Calculated properties

HSE06 on r2SCAN geometries run on InGaZnO4 quenched into the amorphous state at 270 K ps⁻¹, In atom (neighbours O at 2.02, 2.06, 2.09 and 2.10 Å; nearest metal In at 3.08 Å; 2.66 Å from the defect) at an O vacancy (charge +1; the missing O was bonded to 1 In and 2 Zn; nearest metals Zn at 1.9 Å, Zn at 2.0 Å, In at 2.7 Å, Ga at 3.6 Å and Zn at 3.6 Å) (remark: not checked against measurements; a learned potential made the glass; this method's Ga and In couplings were 30 to 70% too small in two measured radicals; the isotropic part lacks core polarization; this form is never the stable one in HSE06) finished: A_iso(¹¹⁵In) = 43.5 MHz, ¹¹⁵In hyperfine coupling tensor principal component (smallest in magnitude) = 40.1 MHz, principal value of A(¹¹⁵In) with the second-largest magnitude = 41.0 MHz, ¹¹⁵In hyperfine coupling tensor principal component (largest in magnitude) = 49.3 MHz
LAK on r2SCAN geometries run on amorphous In-Ga-Zn oxide (In:Ga:Zn = 1:2:1), In atom (neighbours O at 2.09, 2.11, 2.15, 2.17 and 2.34 Å; nearest metal Ga at 3.04 Å; 4.83 Å from the defect) at an O vacancy holding two H (charge +1; as H2; the missing O was bonded to 1 In, 1 Ga and 1 Zn; nearest metals Ga at 2.0 Å, Zn at 2.0 Å, In at 2.9 Å, Ga at 3.1 Å and Ga at 3.2 Å) (remark: not checked against measurements; a learned potential made the glass; the isotropic part lacks core polarization; this form is never the stable one in HSE06) finished: A_iso(¹¹⁵In) = 93.0 MHz, ¹¹⁵In hyperfine coupling tensor principal component (smallest in magnitude) = 92.0 MHz, principal value of A(¹¹⁵In) with the second-largest magnitude = 92.0 MHz, ¹¹⁵In hyperfine coupling tensor principal component (largest in magnitude) = 94.0 MHz
r2SCAN meta-GGA run on amorphous In-Ga-Zn-O (In:Ga:Zn = 4:1:1), In atom (neighbours O at 2.07, 2.08, 2.10, 2.18, 2.29 and 2.54 Å; nearest metal Zn at 3.06 Å; 4.94 Å from the defect) at an O vacancy (charge +1; the missing O was bonded to 1 In, 1 Ga and 2 Zn; nearest metals Ga at 1.8 Å, In at 2.3 Å, Zn at 2.3 Å, Zn at 2.5 Å and Zn at 3.4 Å) (remark: not checked against measurements; a learned potential made the glass; it may ionize in a larger cell; this method's Ga and In couplings were 30 to 70% too small in two measured radicals; the isotropic part lacks core polarization; this form is never the stable one in HSE06) finished: A_iso(¹¹⁵In) = 162 MHz, ¹¹⁵In hyperfine coupling tensor principal component (smallest in magnitude) = 157 MHz, principal value of A(¹¹⁵In) with the second-largest magnitude = 157 MHz, ¹¹⁵In hyperfine coupling tensor principal component (largest in magnitude) = 171 MHz
HSE06 on r2SCAN geometries run on amorphous In-Ga-Zn-O (In:Ga:Zn = 5:1:3), In atom (neighbours O at 2.11, 2.14, 2.15, 2.21 and 2.48 Å; nearest metal Zn at 3.04 Å; 2.09 Å from the defect) at an O vacancy (charge +1; the missing O was bonded to 3 In and 1 Zn; nearest metals Zn at 1.8 Å, In at 2.1 Å, In at 2.2 Å, In at 2.8 Å and Zn at 3.0 Å) (remark: not checked against measurements; a learned potential made the glass; it may ionize in a larger cell; this method's Ga and In couplings were 30 to 70% too small in two measured radicals; the isotropic part lacks core polarization; this form is never the stable one in HSE06) finished: A_iso(¹¹⁵In) = 1718 MHz, ¹¹⁵In hyperfine coupling tensor principal component (smallest in magnitude) = 1678 MHz, principal value of A(¹¹⁵In) with the second-largest magnitude = 1680 MHz, ¹¹⁵In hyperfine coupling tensor principal component (largest in magnitude) = 1796 MHz
LAK on r2SCAN geometries run on amorphous In-Ga-Zn-O (In:Ga:Zn = 1:1:4), In atom (neighbours O at 2.08, 2.09, 2.13, 2.15 and 2.15 Å; nearest metal Zn at 2.88 Å; 4.83 Å from the defect) at an O vacancy (charge +1; the missing O was bonded to 1 In and 2 Zn; nearest metals Zn at 1.6 Å, Zn at 1.7 Å, Zn at 2.7 Å, In at 3.0 Å and In at 3.1 Å) (remark: not checked against measurements; a learned potential made the glass; it may ionize in a larger cell; the isotropic part lacks core polarization; this form is never the stable one in HSE06) finished: A_iso(¹¹⁵In) = 47.8 MHz, ¹¹⁵In hyperfine coupling tensor principal component (smallest in magnitude) = 46.9 MHz, principal value of A(¹¹⁵In) with the second-largest magnitude = 47.2 MHz, ¹¹⁵In hyperfine coupling tensor principal component (largest in magnitude) = 49.5 MHz
HSE06 on r2SCAN geometries run on amorphous indium zinc oxide with an atomic In:Zn ratio of 1:3, In atom (neighbours O at 2.11, 2.11, 2.13, 2.13 and 2.18 Å; nearest metal Zn at 3.00 Å; 3.53 Å from the defect) at interstitial H (charge 0; as H on metal; nearest metals Zn at 1.7 Å, Zn at 2.1 Å, Zn at 2.5 Å, Zn at 2.8 Å and Zn at 3.1 Å) (remark: a learned potential made the glass; the structure isn't a minimum in HSE06; this method's Ga and In couplings were 30 to 70% too small in two measured radicals; the isotropic part lacks core polarization; this form is never the stable one in HSE06) finished: A_iso(¹¹⁵In) = -19.9 MHz, ¹¹⁵In hyperfine coupling tensor principal component (smallest in magnitude) = -19.4 MHz, principal value of A(¹¹⁵In) with the second-largest magnitude = -19.8 MHz, ¹¹⁵In hyperfine coupling tensor principal component (largest in magnitude) = -20.5 MHz
HSE06 on r2SCAN geometries run on amorphous In-Ga-Zn oxide (In:Ga:Zn = 3:2:1), In atom (neighbours O at 2.13, 2.16, 2.20, 2.21, 2.23 and 2.36 Å; nearest metal Ga at 3.16 Å; 2.63 Å from the defect) at interstitial H (charge 0; as H on metal; nearest metals Ga at 1.9 Å, In at 2.4 Å, In at 2.5 Å, In at 2.6 Å and Ga at 2.9 Å) (remark: a learned potential made the glass; this method's Ga and In couplings were 30 to 70% too small in two measured radicals; the isotropic part lacks core polarization; this form is never the stable one in HSE06) finished: A_iso(¹¹⁵In) = -48.9 MHz, ¹¹⁵In hyperfine coupling tensor principal component (smallest in magnitude) = -46.7 MHz, principal value of A(¹¹⁵In) with the second-largest magnitude = -48.4 MHz, ¹¹⁵In hyperfine coupling tensor principal component (largest in magnitude) = -51.7 MHz
r2SCAN meta-GGA run on amorphous In-Ga-Zn oxide (In:Ga:Zn = 1:1:2), In atom (neighbours O at 2.04, 2.12, 2.13, 2.30, 2.36 and 2.38 Å; nearest metal Zn at 2.99 Å; 3.72 Å from the defect) at an O vacancy (charge +1; the missing O was bonded to 1 In and 3 Zn; nearest metals Zn at 1.9 Å, In at 1.9 Å, Zn at 2.3 Å, Zn at 2.5 Å and Zn at 3.5 Å) (remark: not checked against measurements; a learned potential made the glass; this method's Ga and In couplings were 30 to 70% too small in two measured radicals; the isotropic part lacks core polarization; this form is never the stable one in HSE06) finished: A_iso(¹¹⁵In) = 19.1 MHz, ¹¹⁵In hyperfine coupling tensor principal component (smallest in magnitude) = 17.5 MHz, principal value of A(¹¹⁵In) with the second-largest magnitude = 18.3 MHz, ¹¹⁵In hyperfine coupling tensor principal component (largest in magnitude) = 21.6 MHz
HSE06 on r2SCAN geometries run on amorphous indium zinc oxide with an atomic In:Zn ratio of 5:1, In atom (neighbours O at 2.14, 2.17, 2.30 and 2.33 Å; nearest metal Zn at 2.86 Å; 2.98 Å from the defect) with the most spin in its sphere at an O vacancy (charge +1; the missing O was bonded to 3 In; nearest metals In at 2.3 Å, In at 2.4 Å, In at 2.8 Å, In at 3.0 Å and In at 3.2 Å) (remark: not checked against measurements; a learned potential made the glass; it may ionize in a larger cell; this method's Ga and In couplings were 30 to 70% too small in two measured radicals; the isotropic part lacks core polarization; this form is never the stable one in HSE06) finished: A_iso(¹¹⁵In) = 4497 MHz, ¹¹⁵In hyperfine coupling tensor principal component (smallest in magnitude) = 4432 MHz, principal value of A(¹¹⁵In) with the second-largest magnitude = 4433 MHz, ¹¹⁵In hyperfine coupling tensor principal component (largest in magnitude) = 4627 MHz
LAK on r2SCAN geometries run on amorphous In-Zn oxide (In:Zn = 2:1), In atom (neighbours O at 2.09, 2.11 and 2.12 Å; nearest metal Zn at 3.13 Å; 2.4 Å from the defect) with the most spin in its sphere at an O vacancy (charge +1; the missing O was bonded to 1 In and 3 Zn; nearest metals Zn at 1.9 Å, Zn at 2.4 Å, In at 2.4 Å, Zn at 2.5 Å and In at 3.3 Å) (remark: not checked against measurements; a learned potential made the glass; the isotropic part lacks core polarization; this form is never the stable one in HSE06) finished: A_iso(¹¹⁵In) = 4113 MHz, ¹¹⁵In hyperfine coupling tensor principal component (smallest in magnitude) = 4011 MHz, principal value of A(¹¹⁵In) with the second-largest magnitude = 4015 MHz, ¹¹⁵In hyperfine coupling tensor principal component (largest in magnitude) = 4313 MHz
LAK on r2SCAN geometries run on amorphous In-Ga-Zn-O (In:Ga:Zn = 4:2:3), In atom (neighbours O at 2.05, 2.14, 2.14 and 2.29 Å; nearest metal Ga at 3.18 Å; 1.88 Å from the defect) with the most spin in its sphere at an O vacancy (charge +1; the missing O was bonded to 3 In; nearest metals In at 1.9 Å, In at 2.2 Å, In at 2.3 Å, Ga at 3.0 Å and Zn at 3.1 Å) (remark: not checked against measurements; a learned potential made the glass; it may ionize in a larger cell; the isotropic part lacks core polarization; this form is never the stable one in HSE06) finished: A_iso(¹¹⁵In) = 2189 MHz, ¹¹⁵In hyperfine coupling tensor principal component (smallest in magnitude) = 2115 MHz, principal value of A(¹¹⁵In) with the second-largest magnitude = 2118 MHz, ¹¹⁵In hyperfine coupling tensor principal component (largest in magnitude) = 2335 MHz
r2SCAN meta-GGA run on amorphous In-Ga-Zn-O (In:Ga:Zn = 2:1:1), In atom (neighbours O at 2.02, 2.13, 2.16, 2.18 and 2.20 Å; H at 2.09 Å; nearest metal Zn at 2.88 Å; 2.09 Å from the defect) at an O vacancy holding two H (charge +1; as two H on metals; the missing O was bonded to 1 In, 1 Ga and 1 Zn; nearest metals Zn at 1.7 Å, Ga at 2.0 Å, In at 2.3 Å, Ga at 2.8 Å and Zn at 3.6 Å) (remark: a learned potential made the glass; the structure isn't a minimum in HSE06; this method's Ga and In couplings were 30 to 70% too small in two measured radicals; the isotropic part lacks core polarization; this form is never the stable one in HSE06) finished: A_iso(¹¹⁵In) = -53.5 MHz, ¹¹⁵In hyperfine coupling tensor principal component (smallest in magnitude) = -37.9 MHz, principal value of A(¹¹⁵In) with the second-largest magnitude = -59.8 MHz, ¹¹⁵In hyperfine coupling tensor principal component (largest in magnitude) = -62.8 MHz